{"compound": "clean (0001) facet of Co", "system": "MoCl5 adsorbed on a full inhibitor layer of 3-hexyne (bound by hexyne → C6H9* + ½ H2; 3.4 per nm²), 1.47 nm² cell, gas at 10 Pa", "method": "transition-state theory on optB88-vdW//r2SCAN+rVV10", "remark": "not checked against measurements; each molecule is taken to wait as the bound ion; the adsorbed precursor is ionized, so this holds only at about one per cell; with estimated vibrations", "log10 of the fractional coverage of physisorbed or chemisorbed intact molecules in equilibrium with the gas at 400 °C, not counting reactions": -1.7}
{"compound": "the reaction cyclo[C(CH2CH3)(O)CHCHCHCH]* → CH3CH2C(O)CHCHCHCH* on Ir(111)", "method": "RPBE//rev-vdW-DF2", "remark": "not checked against measurements", "ΔE_rxn (species adsorbed separately) [eV]": -0.16}
{"compound": "w-AlN:Sc with Sc at 25% of cation sites", "system": "(0001) film at +2% biaxial strain, one quasi-random Al36Sc12N48 cell, single domain", "method": "r2SCAN+rVV10", "remark": "not checked against measurements", "e33 [C m⁻²]": 2.88, "e31 [C m⁻²]": -0.66, "e15 [C m⁻²]": -0.14, "e31,f [C m⁻²]": -2.48}
{"compound": "amorphous Si3N4 (NH2: 4.3 nm⁻², NH: 4.3 nm⁻²)", "system": "O atom (in C5HF6O2, which has no bond to the surface; bonded to C; accepting an H bond from N; one of 2 alike) of reacted hexafluoroacetylacetone (enol) (split into C5HF6O2 (with no bond to the surface) and H (on N)), coverage 0.86 per nm²", "method": "r2SCAN on r2SCAN+rVV10 geometries", "remark": "one small patch, and a learned potential made the glass; the surface is metastable, as it has a lower form; other products may be lower", "Bader atomic charge q(O) in the electronic ground state [e]": -1.19, "final-state Bader charge of O, including the core-hole charge [e]": -0.72, "change in adsorbate Bader electron population from the ground state to the core-hole state (overestimates electron transfer)": 0.09, "peak-to-peak variation of the initial-state oxygen 1s shift among like atoms [eV]": 0.12}
{"compound": "wurtzite GaN with Zn on 8.33% of the cation sites and O on 8.33% of the anion sites", "system": "stress-free, one quasi-random Ga44Zn4N44O4 cell, uniform polarization reversal through the layered hexagonal structure", "method": "HSE06 on r2SCAN+rVV10 geometries", "theoretical bandgap (at the transition state) [eV]": 2.64}
{"compound": "symmetric [1-210] tilt GB on the (10-16) plane in hcp Os", "method": "DFT (r2SCAN)", "remark": "not checked against measurements", "W_sep (work of separation) [J m⁻²]": 5.24}
{"compound": "zinc-blende BP", "space_group": "F-43m", "system": "interstitial C, charge +1, 1 unpaired electron", "method": "DFT-PBEsol", "remark": "from a small supercell, whose images affect the defect strongly", "dNN(C–B) [angstrom]": 1.44, "spring constant for stretching between carbon and the closest boron atom [eV/Å²]": 31.7, "nearest-neighbor C–P distance (2 P atoms) [angstrom]": 1.75, "C–P bond-stretching stiffness for each of the 2 P atoms closest to C [eV/Å²]": 17.8}
{"compound": "AlNi3", "space_group": "Pm-3m", "system": "C at a vacancy trap on the Ni sublattice", "method": "PBEsol on rescaled r2SCAN geometries", "remark": "not checked against measurements; run without spin, though r2SCAN would give the crystal moments", "log₁₀ cv for 50% C trapping at 100 °C (cv in vacancies per host atom)": -2.5, "log₁₀ cv for 50% C trapping at 400 °C (cv in vacancies per host atom)": -1.8, "log₁₀ cv for 50% C trapping at 800 °C (cv in vacancies per host atom)": -1.5}
{"compound": "HfO2:(Gd,Nb) in the polar Pca2₁ phase, on 6.25% and 6.25% of cation sites respectively", "system": "stress-free, one quasi-random Hf28Gd2Nb2O64 cell, uniform polarization reversal with the polar and spacer layers swapping roles", "method": "DFT-PBEsol", "remark": "not checked against measurements", "reaction energy of polarization switching, E_final − E_initial, without dopant rearrangement [meV per formula unit]": -1.7, "½ΔP on switching, c-axis component [μC cm⁻²]": 54.0}
{"compound": "a-InGaZnO4 (cooling rate 3 K/ps)", "system": "In atom (neighbours O at 2.07, 2.08, 2.21, 2.27, 2.31 and 2.37 Å; nearest metal Zn at 3.06 Å; 4.49 Å from the defect) at an O vacancy (charge +1; the missing O was bonded to 1 In, 1 Ga and 1 Zn; nearest metals Ga at 1.6 Å, Zn at 1.8 Å, In at 2.0 Å, Zn at 3.4 Å and In at 3.4 Å)", "method": "LAK on r2SCAN geometries", "remark": "not checked against measurements; a learned potential made the glass; the isotropic part lacks core polarization; this form is never the stable one in HSE06", "isotropic part of the ¹¹⁵In hyperfine tensor [MHz]": 114, "smallest-magnitude eigenvalue of the In-115 hyperfine matrix [MHz]": 110, "A_mid(¹¹⁵In) (hyperfine principal value of intermediate magnitude) [MHz]": 111, "A_max(¹¹⁵In) (hyperfine principal value of largest magnitude) [MHz]": 122}
{"compound": "V_Cu at the fcc Cu(100) surface", "system": "ideal cut", "method": "r2SCAN + transition-state theory with r2SCAN vibrations", "remark": "this method missed its lab check on pure metals' adatoms", "decimal logarithm of the defect diffusivity in cm²/s at 300 °C": -6.1, "lg(δD_s) for surface mass transport (δD_s in cm³/s, 100 °C)": -24.1, "lg(δD_s) for surface mass transport (δD_s in cm³/s, 300 °C)": -19.0, "lg(δD_s) for surface mass transport (δD_s in cm³/s, 400 °C)": -17.6}
{"compound": "the Al vacancy on Al/Ni-terminated CsCl-type NiAl(110)", "system": "ideal cut", "method": "RPBE", "remark": "not checked against measurements", "effective formation energy (stoichiometric bulk reference, 300 °C) [eV]": 1.35}
{"compound": "amorphous In-Ga-Zn oxide (In:Ga:Zn = 1:1:2)", "system": "O atom (neighbours Ga at 1.86 Å (which has 4 O), Zn at 1.99 Å (4 O), In at 2.17 Å (4 O), Zn at 2.21 Å (5 O); 3.74 Å from the defect) at an O vacancy (charge 0; the missing O was bonded to 2 In and 2 Zn; nearest metals Zn at 1.7 Å, In at 1.8 Å, In at 2.5 Å, Zn at 2.6 Å and Zn at 3.5 Å), 1 eV broadening, energy scale calibrated to ZnO's measured peak", "method": "LAK with a full core hole on r2SCAN geometries", "remark": "such values missed their lab check; a learned potential made the glass", "rising-edge energy at 0.25 Mb in the O K-edge absorption spectrum [eV]": 532.21, "centroid energy of the O K-edge absorption spectrum between 528 and 548 eV [eV]": 538.49, "E_peak of the O K-edge absorption (single peak) [eV]": 536.4}
{"compound": "In-Ga-Zn oxide (amorphous, 2:2:1 metal atomic ratio)", "system": "O atom (bonded to 1 In and 2 Ga; 3.40 Å from the defect) at interstitial H (charge -1; as H on metal; nearest metals Ga at 1.7 Å, Zn at 1.8 Å, Zn at 2.7 Å, Ga at 3.0 Å and Ga at 3.1 Å)", "method": "DFT (r2SCAN)", "remark": "not checked against measurements; a learned potential made the glass; usually not the lowest form at this charge; without the cell's charged background, about 0.2 eV higher per unit of positive charge; with the core hole its sign may differ", "ΔEB(O 1s, initial state) with respect to the pristine-film O average [eV]": -0.63, "initial-state O 1s core-level binding energy shift relative to the same atom in the defect-free structure [eV]": -0.20}
{"compound": "polar Pca2₁ phase of HfO2 with 6.25 cat.% Ti", "system": "(001) film at -3% biaxial strain, one quasi-random Hf30Ti2O64 cell, uniform polarization reversal with oxygen crossing the cation planes, through Pbcm", "method": "r2SCAN+rVV10", "remark": "not checked against measurements", "ferroelectric switching barrier [meV per formula unit]": 108.6, "reaction energy of polarization switching, E_final − E_initial, without dopant rearrangement [meV per formula unit]": 0.1, "½ΔP on switching, c-axis component [μC cm⁻²]": 65.3}
{"compound": "In-Ga-Zn oxide (amorphous, 5:1:3 metal atomic ratio)", "system": "O atom (neighbours Ga at 1.84 Å (which has 4 O), In at 2.18 Å (6 O), In at 2.20 Å (6 O), Zn at 2.21 Å (4 O)), defect-free, quenched sample 1", "method": "LAK ΔSCF on r2SCAN geometries", "remark": "not checked against measurements; a learned potential made the glass", "ΔBE(O 1s) relative to the O mean in the defect-free film [eV]": 0.62}